NbSb2 (space group C2/m); GGA-PBEsol (remark: doubtful); electronic DOS in a window of about ±0.2 eV centered on the Fermi energy 0.156 states/eV per atom
CoFeAs₂ (space group Pmn2₁), (100) facet, 8.5 Å thick; GGA-PBE (remark: doubtful); electronic DOS in a window of about ±0.2 eV centered on the Fermi energy 1.030 states/eV per atom
Mn2SiGe (space group P21), (100) surface, 9.1 Å film; GGA-PBEsol; electronic DOS in a window of about ±0.2 eV centered on the Fermi energy 0.609 states/eV per atom; spin polarization around the Fermi energy -23.47 %; maximum site-projected spin moment 2.716 μ_B
TiMoRe2 (space group Fm-3m), (110) surface, 4.4 Å film; GGA-PBEsol (remark: doubtful); electronic DOS in a window of about ±0.2 eV centered on the Fermi energy 0.929 states/eV per atom
LaTe₃ (space group Cmcm); PBE+D3; electronic DOS in a window of about ±0.2 eV centered on the Fermi energy 0.265 states/eV per atom
Mo₂Ti₂CN (space group I4̄m2), (100) facet, 6.4 Å thick; r²SCAN; electronic DOS in a window of about ±0.2 eV centered on the Fermi energy 0.721 states/eV per atom
HfNb2VC4 (space group R3m), (11-20) surface, 7.9 Å film; r²SCAN; electronic DOS in a window of about ±0.2 eV centered on the Fermi energy 0.377 states/eV per atom
Zr3Ti2C5 (space group C2/m), (010) surface, 4.6 Å film; GGA-PBE (remark: doubtful); electronic DOS in a window of about ±0.2 eV centered on the Fermi energy 0.104 states/eV per atom
W2MoGe2Si4 (space group Fmm2), (100) surface, 6.9 Å film; GGA-PBEsol; electronic DOS in a window of about ±0.2 eV centered on the Fermi energy 0.662 states/eV per atom
TiGeSi (space group F222); RPBE; electronic DOS in a window of about ±0.2 eV centered on the Fermi energy 0.372 states/eV per atom
Ce2PAs (space group R-3m); GGA-PBEsol; electronic DOS in a window of about ±0.2 eV centered on the Fermi energy 2.250 states/eV per atom; mean magnitude of the group velocity on the Fermi surface 1.055 10⁵ m/s; spin polarization around the Fermi energy 55.82 %; maximum site-projected spin moment 0.418 μ_B
CoNiGeSi (space group Pmn21); DFT-LDA; electronic DOS in a window of about ±0.2 eV centered on the Fermi energy 0.375 states/eV per atom
Zr4PtZn, (100) film, about 11 Å thick ({001} on the underlying tetragonal axes), with Ti for the outermost Zr; GGA-PBEsol; electronic DOS in a window of about ±0.2 eV centered on the Fermi energy 1.283 states/eV per atom; spin polarization around the Fermi energy 4.89 %; maximum site-projected spin moment 0.384 μ_B
Mn₃Ge (space group P6₃/mmc); GGA-PBEsol; electronic DOS in a window of about ±0.2 eV centered on the Fermi energy 1.152 states/eV per atom; spin polarization around the Fermi energy 46.71 %; maximum site-projected spin moment 1.421 μ_B; vs expt.: ordered moment 2 μB (hexagonal, for Mn, neutron diffraction)
SnGeSi (space group P3m1); r2SCAN+rVV10; electronic DOS in a window of about ±0.2 eV centered on the Fermi energy 0.032 states/eV per atom
Nb2CN (space group C2/m), (010) surface, 7.9 Å film; GGA-PBE; electronic DOS in a window of about ±0.2 eV centered on the Fermi energy 0.471 states/eV per atom
LaLi₄Rb (space group P6/mmm), (112̄0) facet, 7.8 Å thick; revPBE (remark: doubtful); electronic DOS in a window of about ±0.2 eV centered on the Fermi energy 0.717 states/eV per atom
AlCoW (space group P3₁12), (0001) facet, 6.4 Å thick; GGA-PBE; electronic DOS in a window of about ±0.2 eV centered on the Fermi energy 0.590 states/eV per atom
NiSi, slab cut parallel to the (001) plane, thickness ~9 Å, Pt replacing the outermost Ni atoms; GGA-PBEsol; electronic DOS in a window of about ±0.2 eV centered on the Fermi energy 0.322 states/eV per atom
Ta2PdS6 (space group C2/m); DFT-LDA (remark: doubtful: the k-mesh, or the interpolation on it, may be too coarse); electronic DOS in a window of about ±0.2 eV centered on the Fermi energy 0.148 states/eV per atom
Sn₈PtPd (space group C222); r²SCAN; electronic DOS in a window of about ±0.2 eV centered on the Fermi energy 0.328 states/eV per atom
NiCoSi₂ (space group P2₁), (100) facet, 4.4 Å thick; GGA-PBEsol; electronic DOS in a window of about ±0.2 eV centered on the Fermi energy 0.578 states/eV per atom
PtNi2CuAl6 (space group P3m1); r²SCAN; electronic DOS in a window of about ±0.2 eV centered on the Fermi energy 0.202 states/eV per atom
GeSb₂Te₄ (space group R3̄m); r²SCAN (remark: doubtful); electronic DOS in a window of about ±0.2 eV centered on the Fermi energy 0.314 states/eV per atom
Bi₃AuGa₂ (space group P6/mmm), (112̄0) facet, 5.4 Å thick; GGA-PBEsol (remark: doubtful); electronic DOS in a window of about ±0.2 eV centered on the Fermi energy 0.594 states/eV per atom
PtNiAl3 (space group P3m1), (11-20) surface, 8.3 Å film; GGA-PBE; electronic DOS in a window of about ±0.2 eV centered on the Fermi energy 0.382 states/eV per atom
Cs4NF (space group C2/m), (010) surface, 6.8 Å film; GGA-PBE; electronic DOS in a window of about ±0.2 eV centered on the Fermi energy 0.972 states/eV per atom
ZrTe₂ (space group P3̄m1); r²SCAN; electronic DOS in a window of about ±0.2 eV centered on the Fermi energy 0.274 states/eV per atom; mean magnitude of the group velocity on the Fermi surface 5.238 10⁵ m/s
TiWV₂ (space group Fm3̄m); WC; electronic DOS in a window of about ±0.2 eV centered on the Fermi energy 1.682 states/eV per atom; mean magnitude of the group velocity on the Fermi surface 3.772 10⁵ m/s
MnP-type PtSi, (010) facet, 7.2 Å thick; r²SCAN; electronic DOS in a window of about ±0.2 eV centered on the Fermi energy 0.349 states/eV per atom
Pd₂PbAs₂ (space group P4/nmm), (100) facet, 6.6 Å thick; GGA-PBE; electronic DOS in a window of about ±0.2 eV centered on the Fermi energy 0.483 states/eV per atom
AlTi (space group P4/nmm), (100) facet, 8.4 Å thick; vdW-DF-cx; electronic DOS in a window of about ±0.2 eV centered on the Fermi energy 0.978 states/eV per atom